DFT results

- wurtzite AlN (P63mc), O on N's site, charge +1: r2SCAN (remark: such values missed their lab check, which had only other elements) mean initial-state Al 2p binding energy shift of 4 atoms at 2.0 Å from the defect centre, relative to the pristine crystal 1.11 eV
- α-Al₂O₃ (R3̄c), interstitial carbon atom, in the q = +4 charge state: r2SCAN (remark: such values missed their lab check, which had only other elements; metastable, as the same atoms form a lower defect) initial-state ΔEB(Al 2p), defective minus perfect crystal, for a single atom 2.2 Å from the defect centre (lower signed value of 2 site types there) 2.16 eV, initial-state chemical shift of the aluminum 2p binding energy, referenced to the perfect lattice, for the atom with the higher value of 2 distinct kinds lying 2.2 Å from the centre of the defect 2.25 eV, Al 2p initial-state CLS (binding-energy scale, perfect-crystal reference) of one atom at a distance of 2.3 Å from the defect centre 1.72 eV, Al 2p initial-state CLS (binding-energy scale, perfect-crystal reference) of one atom at a distance of 2.7 Å from the defect centre 1.98 eV, Al 2p initial-state CLS (binding-energy scale, perfect-crystal reference) of one atom at a distance of 2.9 Å from the defect centre 1.48 eV